Calculated properties

orthorhombic Hf₂TaGe₆ in C222; DFT-PBEsol; θ_D from elastic constants: 396.5 K
tetragonal MgHfZrPd in P4mm; DFT-PBEsol; average DOS within approximately ±0.4 eV of the Fermi level: 0.591 states/eV per atom
monoclinic Sr₅CaO₆ in C2/m, S replacing O (S_O) (site 2 of 2), 1 in every 24 substituted; DD-RSH-CAM; computed largest gap near E_F: 6.138 eV; computed gap between the highest occupied and lowest unoccupied levels: 6.138 eV
orthorhombic BaCaZnTe₃ in Cmcm, neutral vacant Te site (Va_Te) (6-fold site), relative to the pure elements, supercell of 36 atoms; DFT-PBEsol; E_f: 2.89 eV
tetragonal YZnNiGe₂(100) slab in I4̄m2, 6.0-Å-thick slab; BEEF-vdW; work function φ: 4.22 eV
Pd4Te in P-421c, (001) surface, 11.5 Å film; DFT-r2SCAN; E_surf: 1.14 J/m²
Mg4ZnSe5 in R3m; HLE17; effective mass of electrons: 0.26 m0
TiCu3Al2 in P63/mmc, Zn substituting for Al, 1 in 12; DFT-HSE06; average DOS within approximately ±0.4 eV of the Fermi level: 0.373 states/eV per atom
monoclinic Sc₆GeTe₅(010) slab in C2/m, 18.3-Å-thick slab; DFT (LDA); computed electronic band gap: 0.00 eV
cubic ScZr₃O in Pm3̄m, Ti replacing Sc (Ti_Sc), 1 in every 8 substituted; DFT-HSE06; energy of substitution: -0.11 eV
orthorhombic LaFePtB₂ in F222; DFT-PBEsol (remark: doubtful: it relaxed to a cell whose proportions differ from the given one's by over 8%); average DOS within approximately ±0.4 eV of the Fermi level: 0.481 states/eV per atom; G_H: 86.14 GPa; modulus of elasticity (Hill average): 214.2 GPa; ν_H: 0.243; polycrystalline longitudinal sound velocity: 5.146 km s⁻¹; transverse wave speed c_T in a polycrystalline solid: 2.997 km s⁻¹
NaF3 in R-3m; SevenNet-l3i5 (machine-learned potential); ΔH_f: -1.41 eV per atom
tetragonal ordered Sn₀.₂₅Si₀.₂₅Ge₀.₅ in P4̄m2, Ga replacing Si (Ga_Si) (site 2 of 2), 1 in every 6 substituted; DFT-HSE06; computed largest gap near E_F: 0.315 eV; computed gap between the highest occupied and lowest unoccupied levels: 0.000 eV
trigonal CsRbMgCrH₆ in P3m1; DFT-r2SCAN; volume: 16.8 Å³ per atom
monoclinic In₆Ga₂Bi(100) slab in C2/m, 9.6-Å-thick slab; WC (remark: doubtful); average DOS within approximately ±0.2 eV of the Fermi level: 0.402 states/eV per atom
2H delafossite silver aluminium oxide, Au replacing Ag (Au_Ag), 1 in every 8 substituted; rev-vdW-DF2; computed largest gap near E_F: 1.202 eV; computed gap between the highest occupied and lowest unoccupied levels: 1.202 eV; vs experiment: undoped AgAlO2 (β, cristobalite type): band gap 2.95 eV
tetragonal CaV₂Ga₄ in I4/mmm, neutral vanadium-on-Ca antisite defect, 28-site supercell; DFT-r2SCAN (remark: doubtful: the cells may be in different spin or electronic states, so their differences needn't come from the stated change); average DOS within approximately ±0.4 eV of the Fermi level: 0.509 states/eV per atom; spin polarization ratio near the Fermi energy: -16.00 %; net spin magnetic moment per cell: 3.276 μB; maximum site-projected spin moment: 2.597 μB
tetragonal MgCo₄Ge₆(100) slab in I4̄2m, 9.1-Å-thick slab; DFT-r2SCAN; computed electronic band gap: 0.00 eV
rhombohedral scandium sesquiselenide in R3̄m; rVV10; direction-averaged hole mass m_h (harmonic mean): 0.720 m0; G_H: 20.63 GPa; modulus of elasticity (Hill average): 52.31 GPa; stiffness matrix element C11: 96.84 GPa; stiffness matrix element C12: 26.44 GPa
monoclinic thallium(I) metaphosphate(001) slab in P2₁/c, 12.1-Å-thick slab; DFT-r2SCAN; E_surf: 0.17 J/m²
Na2Ta2SeS3 in P3m1, (11-20) surface, 5.1 Å film; PET-OMAD-S (machine-learned potential); E_surf: 1.15 J/m²
trigonal IrCo(101̄0) slab in P3̄m1, 9.2-Å-thick slab; DFT-PBEsol; mean nearest-neighbour distance: 2.463 Å; film thickness t from the outermost nuclear positions: 7.534 Å; shortest interatomic distance d_min: 2.383 Å
monoclinic Ca₄LuB₃O₁₀ in Cm; DFT-HSE06; computed largest gap near E_F: 6.177 eV; computed gap between the highest occupied and lowest unoccupied levels: 6.177 eV
TiTa4C4 in I4/m; DFT-r2SCAN; volume: 12.1 Å³ per atom
Mg5Y in P4/mmm, (101) surface, 10.0 Å film; DFT-PBEsol; average DOS within approximately ±0.2 eV of the Fermi level: 0.831 states/eV per atom
RuNi4Ga5 in P4/mmm, (110) surface, 4.2 Å film; r²SCAN+rVV10; average DOS within approximately ±0.2 eV of the Fermi level: 0.679 states/eV per atom
Ni3Si in Pm-3m; TASK; average DOS within approximately ±0.4 eV of the Fermi level: 0.619 states/eV per atom
L12 CrPd₃, neutral O at an interstitial site (Oᵢ), 32-site supercell; DFT-PBEsol; average DOS within approximately ±0.4 eV of the Fermi level: 1.131 states/eV per atom; net spin magnetic moment per cell: 0.012 μB; maximum site-projected spin moment: 2.962 μB
trigonal Hg₃S₂Se(112̄0) slab in P3m1, 4.2-Å-thick slab; WC; conduction band minimum below the vacuum level: 3.79 eV
tetragonal NdTiGe(001) slab in P4/nmm, 7.8-Å-thick slab; DFT-PBEsol; E_surf: 0.54 J/m²
hexagonal Mg₂IrAl₃(101̄0) slab in P6₃/mmc, 4.5-Å-thick slab; MACE-MPA-0 (machine-learned potential); E_surf: 1.00 J/m²
HfZrTi2S8 in C2/m, sheet, 1 layer; TASK (remark: doubtful); effective mass of electrons: 0.52 m0